Calculated properties

crystal  case  functional  remark  total energy relative to the ferroelectric orthorhombic phase (Pca21) [meV per formula unit]
antipolar orthorhombic (Pbca) ZrO2 with Te on 6.25% of the cation sites  stress-free, one quasi-random Zr30Te2O64 cell  HSE06 on r²SCAN+rVV10 geometries  not checked against measurements  3.4